First-principles data

Zn4SeTe3 (No. 25), Zn-site Ga (Ga_Zn) (next to 4 Te), 1 in 16 by DFT-r2SCAN => cell parameter a 4.269 angstrom, b-axis length 8.530 angstrom, cell parameter along the c axis 6.012 angstrom, average distance from the dopant site to its 4 nearest neighbors 2.738 angstrom, atomic volume change ΔΩ/Ω0 1.240 %
In2Ga5P3Sb4 (P1) by DFT-r2SCAN => cell parameter a 4.224 angstrom, b-axis length 4.225 angstrom, cell parameter along the c axis 24.26 angstrom
Ba3SrNb2O9 (No. 164), Ba-site Cs (Cs_Ba) (12-fold site), 1 in 9 by DFT-r2SCAN => cell parameter a 6.042 angstrom, cell parameter along the c axis 7.432 angstrom, average distance from the dopant site to its 12 nearest neighbors 3.124 angstrom, atomic volume change ΔΩ/Ω0 -0.022 %
α-aluminium by DFT-r2SCAN => cell parameter a 3.989 angstrom, volumetric mass density 2.823 g/cm3, average distance from each atom to its closest neighbor 2.821 angstrom, minimum nearest-neighbour distance 2.821 angstrom; vs experiment: a = 4.049 Å (fcc), density 2.7 g/cm³ (cubic, 293 K)
orthorhombic YTiO3, Ti-site W (W_Ti), 1 in 8 by DFT-r2SCAN => cell parameter a 5.746 angstrom, b-axis length 7.608 angstrom, cell parameter along the c axis 5.304 angstrom, average distance from the dopant site to its 6 nearest neighbors 2.080 angstrom, atomic volume change ΔΩ/Ω0 0.794 %
BaZrAs2O8 (No. 147), As-site Sb (Sb_As), 1 in 6 by DFT-r2SCAN => cell parameter a 5.406 angstrom, cell parameter along the c axis 7.641 angstrom, average distance from the dopant site to its 4 nearest neighbors 1.868 angstrom, atomic volume change ΔΩ/Ω0 2.804 %
Ta4GeSi, (101) thin film, about 8 Å thick by DFT-PBEsol => cell parameter a 6.157 angstrom, b-axis length 8.005 angstrom, average distance from each atom to its closest neighbor 2.574 angstrom, thickness between the outermost atoms 6.605 angstrom
MgTa2S4 (No. 44) by DFT-r2SCAN => cell parameter a 3.346 angstrom, b-axis length 13.38 angstrom, cell parameter along the c axis 5.736 angstrom
GaAlTe3 (No. 9) by DFT-HSE06 => cell parameter a 7.293 angstrom, b-axis length 12.83 angstrom, cell parameter along the c axis 7.250 angstrom, volumetric mass density 4.947 g/cm3, average distance from each atom to its closest neighbor 2.600 angstrom, β (conventional cell) 108.4 deg
Ti6N5 (No. 12) by DFT-r2SCAN => cell parameter a 5.184 angstrom, b-axis length 8.962 angstrom, cell parameter along the c axis 5.183 angstrom
KMg4Sb3 (No. 123), Mg-site Ca (Ca_Mg), 1 in 16 by DFT-r2SCAN => cell parameter a 4.746 angstrom, cell parameter along the c axis 11.12 angstrom, average distance from the dopant site to its 9 nearest neighbors 3.257 angstrom, atomic volume change ΔΩ/Ω0 1.875 %
WAl4 (No. 1), Al-site Co (Co_Al) (site 5 of 7), 1 in 24 by DFT-r2SCAN => cell parameter a 5.158 angstrom, b-axis length 5.217 angstrom, cell parameter along the c axis 9.118 angstrom, average distance from the dopant site to its 13 nearest neighbors 2.813 angstrom, atomic volume change ΔΩ/Ω0 -2.114 %
Pt2CuAl (No. 123), Pt-site Li (Li_Pt), 1 in 16 by DFT-r2SCAN => cell parameter a 3.957 angstrom, cell parameter along the c axis 3.501 angstrom, average distance from the dopant site to its 12 nearest neighbors 2.683 angstrom, atomic volume change ΔΩ/Ω0 -0.332 %
Pt3In2 (No. 194), In-site Si (Si_In) (site 3 of 3), 1 in 16 by DFT-r2SCAN => cell parameter a 5.590 angstrom, cell parameter along the c axis 13.85 angstrom, average distance from the dopant site to its 9 nearest neighbors 2.756 angstrom, atomic volume change ΔΩ/Ω0 -0.646 %
Ba2TlNbO6 (No. 87), Tl-site Mg (Mg_Tl), 1 in 4 by DFT-r2SCAN => cell parameter a 5.918 angstrom, cell parameter along the c axis 8.396 angstrom, average distance from the dopant site to its 6 nearest neighbors 2.166 angstrom, atomic volume change ΔΩ/Ω0 -1.684 %
HfTi2VN4 (P4mm) by DFT-r2SCAN => cell parameter a 3.043 angstrom, cell parameter along the c axis 8.594 angstrom